First-principles data

TiGa2F8 [C2/m], (010) surface, 6.9 Å film | GGA-PBEsol | surface energy σ 0.22 J/m2
ilmenite-type CuVO₃ [R3̄], tantalum-for-copper substitution (Ta_Cu), 1 out of 8 | B3PW91 (remark: doubtful) | calculated max. energy gap near EF 0.807 eV | calculated energy gap between occupied and unoccupied states 0.807 eV
D019 WIr₃(0001) surface [P6₃/mmc], thickness t = 6.6 Å | r²SCAN | vacuum work function 5.45 eV
TiIr₃ [P6₃/mmc] | GGA-PBEsol (remark: without LO-TO splitting) | highest phonon wavenumber at q = 0 (without LO–TO splitting) 236 cm-1
Ag₂SiS₃(100) surface [Cmc2₁], thickness t = 5.7 Å | HSE | calculated band-gap energy 3.15 eV
TaWGe [P31m], Mo substituting for Ta, 1 in 9 | GAM (remark: doubtful: it includes the strain energy of another functional's geometry) | ΔE_sub 0.80 eV
Ti₂Nb₂CN₃(110) surface [P4mm], thickness t = 10.8 Å | rev-vdW-DF2 | N(E) within ~0.2 eV of EF 0.419 states/eV per atom
La₂Rh₃Ge [P6₃/mmc], neutral germanium vacancy (VGe), pure-element reservoirs, 36-atom supercell | GGA-PBEsol | energy of formation 2.78 eV
K₂MgCoH₆ [P3̄], neutral potassium vacancy (VK), pure-element reservoirs, 30-atom supercell | PET-OMat-S (machine-learned potential) | energy of formation 0.21 eV
GeBi₂Te₄ [R3̄m], phosphorus-for-bismuth substitution (PBi), 1 out of 8 | GGA-PBEsol (remark: doubtful: it includes the strain energy of another functional's geometry) | ΔE_sub 1.21 eV
Cu₂Sb₂Se₅, 2D sheet | HSE | N(E) within ~0.4 eV of EF 0.447 states/eV per atom
Sc₃RuGa₃Ge₂ [P31m], titanium-for-scandium substitution (TiSc), 1 out of 9 | HSE | ΔE_sub 1.03 eV
AcAlS3 [C2/m], Te substituting for S (next to 2 Al), 1 in 18 | r²SCAN | a 12.22 Å | lattice parameter b 9.035 Å | c-axis lattice parameter 4.567 Å | mean distance between the dopant and its 2 nearest neighbours 2.565 Å | change in cell volume per atom 2.346 %
D019 Fe₃Sn, cadmium-for-iron substitution (CdFe), 1 out of 18 | r²SCAN+rVV10 | N(E) within ~0.4 eV of EF 0.535 states/eV per atom | spin polarization around the Fermi energy -34.05 % | net magnetic moment of the simulation cell (spin only) 45.51 Bohr magnetons | largest local spin magnetic moment μ_spin 2.829 Bohr magnetons
In₃GaAl₄N₈ [P4̄] | r²SCAN | a 4.636 Å | c-axis lattice parameter 9.123 Å
Ag2ZnSiS4 [Pc], O substituting for S (site 2 of 4), 1 in 16 | r²SCAN+D3(BJ)-ATM (remark: doubtful: it includes the strain energy of another functional's geometry) | ΔE_sub -1.54 eV